Simulation summary

Formula  Symmetry  Functional  Remark  net magnetic moment μ [Bohr magnetons per atom]
ordered W0.5Mo0.5Se2  P-6m2  rev-vdW-DF2  -  0.00
MgAl3SiAs5  C2221  r²SCAN  -  0.00
YMg7Al13C14  P1  r2SCANh  -  0.00
Ta4Ir4Sn3Sb  P-43m  r²SCAN  -  0.00
Zn3Mn5O8  P1  r2SCAN+U  -  0.31
Ca2ZnSiTe  P63/mmc  HSE  -  0.00
Os11IrSi12  P3  r²SCAN  the magnetic order is undecided  0.04
Y4ZrRuRhN  C2  GGA-PBEsol  -  0.00
Lu4Be3O9  P2_1/c  r2SCAN0  -  0.00
ordered Ba3V2Se0.5S7.5  Cc  r²SCAN  -  0.00
LaTa3O9  Pmmm  r²SCAN  -  0.00
CsAl(CN2)2  P4_122  r²SCAN  -  0.00
MgAs4  P4_12_12  r²SCAN  -  0.00
MgHfTe2IBr  P3m1  r2SCAN+D4  -  0.00
NiGeS  Pmn2_1  r2SCAN+rVV10  -  0.00
majindeite (Mg2Mo3O8)  -  PBE0  -  0.00